DFT results

crystal  case  theory  remark  core-level Ru 3d5/2 binding energy (from the Fermi level, calibrated to one measured line) [eV]  core-level Ru 3d5/2 binding-energy shift (relative to the substrate's own line) [eV]
Ru(0001) with a quarter monolayer of atomic oxygen adsorbed at hcp hollows in a (2×2) arrangement  surface Ru atom (bonded to H and 9 Ru, and to B of the adsorbate; 1.2 Å below the adsorbate-free surface's top heavy atom) beside intact adsorbed BH3, coverage = 0.99/nm2  RPBE ΔSCF on r2SCAN+rVV10 geometries  its lab check passed, but had no case like this; at best metastable, as a reacted form is lower  279.73  -0.26